hydrogen-passivated silicon (001) 2×1 surface with one buried Ge atom just under the reaction site, reaction H* + H* → H2(g) (recombinative desorption) at the two atoms of one dimer (Si-H and Si-H), 2.36 nm² cell by transition-state theory on ωB97M-V//r²SCAN+rVV10 (remark: r2SCAN+rVV10 missed its lab check on barriers) → log10 of the rate constant in s⁻¹ at 400 °C -8.0, log10 of the rate constant in s⁻¹ at 600 °C -3.0, log10 of the rate constant in s⁻¹ at 800 °C 0.0, log10 of the rate constant in s⁻¹ at 1000 °C 2.2
otherwise clean Si(001)-2×1, reaction BH2* → BH* + H* (decomposition of an adsorbed fragment; the group's H moves to a surface Si atom that is three or more bonds from its site, and its B atom bonds to a surface Si atom that is two bonds from its site) at neighbouring atoms of two dimers in one row (Si-BH2 and Si-H), 2.36 nm² cell by transition-state theory on RPBE//r²SCAN+rVV10 (remark: r2SCAN+rVV10 missed its lab check on barriers; a state with two lone dangling bonds may have a lower, spin-polarized form; the reference surface isn't in its lowest form; the surface rearranged as it relaxed) → log10 of the rate constant in s⁻¹ at 400 °C 3.5, log10 of the rate constant in s⁻¹ at 600 °C 5.7, log10 of the rate constant in s⁻¹ at 800 °C 7.1, log10 of the rate constant in s⁻¹ at 1000 °C 8.1
(110) surface of tungsten carrying 0.9 Cl per nm² on the terrace, etch step *WOCl2 + *Cl → WOCl3(g) (the W is an adatom, and takes Cl from the terrace), 1.13 nm² cell by transition-state theory on RPBE//r²SCAN+rVV10 (remark: not checked against measurements; a higher saddle may lie on the way; the products lie above the transition state) → log10 of the rate constant for crossing the barrier (in s⁻¹) at 25 °C -7.4, log10 of the rate constant for crossing the barrier (in s⁻¹) at 250 °C 1.2, log10 of the rate constant for crossing the barrier (in s⁻¹) at 600 °C 5.8
α-Al$_{2}$O$_{3}$(0001), hydroxylated, 15.3 bridging OH groups/nm², reaction O-H* + O-AlMeCl* → (O)2AlCl* + CH4 (later ligand exchange; following O-H* + AlMe2Cl → O-AlMeCl* + CH4; the grafted Al is bonded to one O and two OH of the surface), 1.37 nm² cell by transition-state theory on r²SCAN+rVV10 (remark: this method missed its lab check on barriers) → log10 of the rate constant in s⁻¹ at 100 °C 6.7, log10 of the rate constant in s⁻¹ at 200 °C 8.0, log10 of the rate constant in s⁻¹ at 300 °C 8.8, log10 of the rate constant in s⁻¹ at 400 °C 9.4
H-covered Si(001)-2×1, with one C atom just under the site, reaction SiCl2(g) + H* → SiHCl2* (insertion in a surface bond) at a surface Si atom, 2.36 nm² cell by transition-state theory on ωB97M-V//r²SCAN+rVV10 (remark: not checked against measurements) → log₁₀ of the first-order rate constant for reaction from the adsorbed state, in s⁻¹, at 800 °C 9.6, log₁₀ of the first-order rate constant for reaction from the adsorbed state, in s⁻¹, at 1000 °C 10.0
amorphous SiO2 with 1.4 free OH per nm², etch step (*O)3Si(OH) + HF(g) + H2O(g) → (*O)3SiF + H2O(g) + H2O(g) (HF replacing OH, with H2O as the proton's relay), at the Si that starts bonded to O at 1.62, O at 1.64, O at 1.64 and O at 1.66 Å, whose 1.62 Å bond breaks, 1.45 nm² cell by transition-state theory on rev-vdW-DF2//r²SCAN+rVV10 (remark: r2SCAN+rVV10 missed its lab check on barriers; a lower adsorbed state, with the proton already passed, may exist; one patch of a glass that a learned potential made; one site of one small amorphous model; other bonds change too; the products lie above the transition state; the surface is metastable, as it has a lower form) → base-10 logarithm of the first-order rate constant in s⁻¹ for reaction of the adsorbed reactant at 25 °C 1.8, base-10 logarithm of the first-order rate constant in s⁻¹ for reaction of the adsorbed reactant at 250 °C 6.1, base-10 logarithm of the first-order rate constant in s⁻¹ for reaction of the adsorbed reactant at 600 °C 8.2
H-covered Si$_{0.75}$Ge$_{0.25}$(001)-2×1, coherently strained to Si (−1.0% in-plane strain), reaction H* + H* → H2(g) (recombinative desorption) at the two atoms of one dimer (Si-H and Ge-H), 2.36 nm² cell by transition-state theory on rev-vdW-DF2//r²SCAN+rVV10 (remark: r2SCAN+rVV10 missed its lab check on barriers; a higher saddle may lie on the way; one random arrangement of the alloy; other bonds change too; the surface rearranged as it relaxed) → log10 of the rate constant in s⁻¹ at 400 °C -1.4, log10 of the rate constant in s⁻¹ at 600 °C 2.0, log10 of the rate constant in s⁻¹ at 800 °C 4.2, log10 of the rate constant in s⁻¹ at 1000 °C 5.7
β-Si3N4(0001) with 6.0 OH and 6.0 NH per nm², etch step (*N)2(*NH)SiF + HF(g) + NH3(g) → (*N)(*NH)SiF2 + *NH + NH3(g) (HF breaking the Si-N back bond (to *N), with NH3 as the proton's relay), 1.50 nm² cell by transition-state theory on HSE06-D3(BJ)//r²SCAN+rVV10 with a ωB97M-V cluster correction (remark: r2SCAN+rVV10 missed its lab check on barriers; the products lie above the transition state; the surface is metastable, as it has a lower form) → base-10 logarithm of the first-order rate constant in s⁻¹ for reaction of the adsorbed reactant at 25 °C -5.9, base-10 logarithm of the first-order rate constant in s⁻¹ for reaction of the adsorbed reactant at 250 °C 2.0, base-10 logarithm of the first-order rate constant in s⁻¹ for reaction of the adsorbed reactant at 600 °C 6.3